DFT results

(010)-oriented Ca2PtAu surface (space group P2_1/m), 8.8 Å thick by r²SCAN+SOC (remark: doubtful: it includes the strain energy of another functional's geometry) → γ_surf 0.9 J m-2
(110)-oriented Ti2NbSb surface (space group P4/mmm), 12.2 Å thick by HSE06 hybrid DFT (remark: doubtful: it includes the strain energy of another functional's geometry) → γ_surf 1.5 J m-2
(100)-oriented CoGa2Al6 surface (space group Immm), 8.2 Å thick by DFT (PBEsol) → γ_surf 1.3 J m-2
CoPSe (space group Pca21), (010) surface, 11.1 Å film by DFT (PBEsol) → γ_surf 1.0 J m-2
(010)-oriented FeCo3Pd3 surface (space group Imm2), 5.3 Å thick by PET-OMat-S (machine-learned potential) → γ_surf 2.0 J m-2
Cu2Zn3 (space group Fdd2), (100) surface, 8.7 Å film by r2SCAN meta-GGA → γ_surf 1.1 J m-2
Cr8N (space group P42/mnm), (100) surface, 8.2 Å film by r2SCAN meta-GGA → γ_surf 3.3 J m-2
(100)-oriented HfPd4In3 surface (space group I4/mmm), 9.3 Å thick by HSE06 hybrid DFT (remark: doubtful: it includes the strain energy of another functional's geometry) → γ_surf 1.1 J m-2
(001)-oriented SrCu2In5 surface (space group C2/m), 8.1 Å thick by HSE06 hybrid DFT (remark: doubtful: it includes the strain energy of another functional's geometry) → γ_surf 0.7 J m-2
(010)-oriented Li3Tl2Br5 surface (space group C2/m), 6.3 Å thick by HISS (remark: doubtful: it includes the strain energy of another functional's geometry) → γ_surf 0.2 J m-2
SrLa2SnO6 (space group P21/c), (001) surface, 9.0 Å film by r²SCAN+D3(BJ) → γ_surf 1.0 J m-2
(010)-oriented Si3CSn2 surface (space group Cm), 5.8 Å thick by r²SCAN+SOC → γ_surf 1.1 J m-2
(110)-oriented In2SnS surface (space group I-42d), 4.4 Å thick by DFT (PBEsol) → γ_surf 0.3 J m-2
(100)-oriented TiTa surface (space group Cmmm), 9.3 Å thick by HSE12 (remark: doubtful: it includes the strain energy of another functional's geometry) → γ_surf 2.3 J m-2
(010)-oriented Al2O3 surface (space group C2/c), 8.6 Å thick by rigid-ion Morse (force field) → γ_surf 2.3 J m-2; vs lab value: Al2O3 (phase not stated): mean surface energy = 0.905 J/m² (polycrystal)
(100)-oriented CaRuAsF surface (space group P4/nmm), 12.1 Å thick by AM05 (remark: doubtful: it includes the strain energy of another functional's geometry) → γ_surf 1.3 J m-2